Calculated properties

| Compound | Symmetry | Method | Result |
|---|---|---|---|
| C5H4N2O5Pb | P2_1/c | r2SCAN+rVV10 | elastic stiffness constant C44 13.7 GPa; elastic stiffness constant C55 12.2 GPa; elastic stiffness constant C66 15.7 GPa; elastic stiffness constant C15 18.0 GPa; elastic stiffness constant C25 9.7 GPa; elastic stiffness constant C35 4.0 GPa |
| PtVTa2 | Ama2 | r2SCAN meta-GGA | elastic stiffness constant C11 448 GPa; elastic stiffness constant C12 121 GPa; elastic stiffness constant C13 123 GPa; elastic stiffness constant C22 364 GPa; elastic stiffness constant C23 187 GPa; elastic stiffness constant C33 374 GPa |
| gadolinium cuprate | I4/mmm | r2SCAN meta-GGA | elastic stiffness constant C11 294 GPa; elastic stiffness constant C12 170 GPa; elastic stiffness constant C13 65.1 GPa; elastic stiffness constant C33 253 GPa; elastic stiffness constant C44 37.4 GPa; elastic stiffness constant C66 137 GPa |
| C26H22N4O2 | P-1 | r2SCAN+rVV10 | elastic stiffness constant C44 3.5 GPa; elastic stiffness constant C55 11.4 GPa; elastic stiffness constant C66 8.5 GPa; elastic stiffness constant C14 -3.2 GPa; elastic stiffness constant C15 8.7 GPa; elastic stiffness constant C16 -9.4 GPa |
| Bi2Sn3Ba2 | C2/m | r2SCAN+rVV10 | elastic stiffness constant C44 10.0 GPa; elastic stiffness constant C55 10.5 GPa; elastic stiffness constant C66 1.5 GPa; elastic stiffness constant C15 -11.8 GPa; elastic stiffness constant C25 3.6 GPa; elastic stiffness constant C35 -2.7 GPa |
| AuCu4Hf | F-43m | r2SCAN meta-GGA | elastic stiffness constant C11 268 GPa; elastic stiffness constant C12 126 GPa; elastic stiffness constant C44 83.3 GPa |
| Sn4InMg8 | Pm-3m | r2SCAN meta-GGA | elastic stiffness constant C11 63.1 GPa; elastic stiffness constant C12 35.8 GPa; elastic stiffness constant C44 20.3 GPa |
| Zn2Ge2AsP3 | C2 | r2SCAN meta-GGA | elastic stiffness constant C11 150 GPa; elastic stiffness constant C12 56.6 GPa; elastic stiffness constant C13 36.5 GPa; elastic stiffness constant C22 129 GPa; elastic stiffness constant C23 55.9 GPa; elastic stiffness constant C33 149 GPa |
| C7H5AgN2 | P2_1/c | r2SCAN+rVV10 | elastic stiffness constant C44 10.3 GPa; elastic stiffness constant C55 18.5 GPa; elastic stiffness constant C66 12.8 GPa; elastic stiffness constant C15 7.1 GPa; elastic stiffness constant C25 0.8 GPa; elastic stiffness constant C35 32.1 GPa |
| RhCo3Te8 | C2/m | r2SCAN+rVV10 | elastic stiffness constant C46 9.7 GPa |
| Ba2CuMnP4O14 | P1 | r2SCAN+U | elastic stiffness constant C44 29.5 GPa; elastic stiffness constant C55 24.7 GPa; elastic stiffness constant C66 20.9 GPa; elastic stiffness constant C14 -2.7 GPa; elastic stiffness constant C15 0.6 GPa; elastic stiffness constant C16 8.7 GPa |
| AgY2Si3 | Imm2 | r2SCAN meta-GGA | elastic stiffness constant C44 67.1 GPa; elastic stiffness constant C55 55.8 GPa; elastic stiffness constant C66 67.1 GPa |